First-principles data

r²SCAN predicts that interstitial Co in Pb2ZrTiO6 in R3m (remark: this charge state isn't settled) has a cobalt Bader net charge at a total defect charge of +7 of 1.48 e, a cobalt Bader net charge at a total defect charge of +5 of 1.36 e, a cobalt Bader net charge at a total defect charge of +3 of 1.31 e, a cobalt Bader net charge at a total defect charge of +2 of 1.01 e, a cobalt Bader net charge at a total defect charge of +1 of 0.74 e and a cobalt Bader net charge at a total defect charge of 0 of 0.53 e.